1. Cs₄TeHI (I4mm, #107): rMGGAC (remark: doubtful) directional harmonic mean hole mass ⟨1/mh*⟩⁻¹ 1.897 mₑ
2. Cu2As (P4/nmm): HSE06 computed VBM–CBM gap 0.00 eV
3. AgZr₃ (I4/mmm, #139), with the lattice vectors of MgZr₃: MS-B86bl DOS near EF (about ±0.2 eV) 1.288 states/eV per atom, Fermi velocity averaged over the Fermi surface 2.486 10⁵ m/s
4. Cu₂In (Cmcm, #63), (001) biaxial strain, ε = +1.5%: PBEsol DOS near EF (about ±0.2 eV) 0.280 states/eV per atom, elastic strain energy 1.932 meV per atom, average of the two in-plane principal stresses (tension taken as positive) 1.564 GPa
5. W2Al (I4/mcm), on the lattice of Nb2Al: rev-vdW-DF2 computed VBM–CBM gap 0.00 eV
6. CsK₂Al₃Bi₃H₃ (R3, #146): PBEsol average volume per atom 27.1 Å³ per atom
7. Y₄Se₅S (P1̄, #2): PBEsol static dielectric constant κ 18.8
8. Sc2TlO4F (C2/m): PBEsol K0 151 GPa
9. PbSn₃Se₂S₂ (Cmmm, #65): WC maximum zone-centre phonon frequency ω_max of the modelled cell 208.4 cm⁻¹
10. zircon-type HfSiO₄, at a pressure of 20 GPa: HSE06 computed VBM–CBM gap 7.17 eV; vs expt.: HfSiO4 (amorphous) at ambient pressure: band gap 6.0 eV
11. AgYAl4 (Immm): rVV10 (remark: doubtful: it includes the strain energy of another functional's geometry) E_form -0.19 eV per atom
12. Au₃Ag (P6̄m2, #187): HSE06 computed VBM–CBM gap 0.00 eV